DFT results

Formula	Space group	Case	Method	Electron affinity [eV]
Lu2ZrO5	Cmcm, orthorhombic	(110) surface, 7.6 Å slab	r2SCAN+D3(BJ)-ATM	1.67